Simulation summary

formula, symmetry, case, theory, E_surf [J/m²]
(010)-oriented ordered Mg0.6Cd0.4O surface, Immm, 8.9 Å thick film, PBEsol, 0.76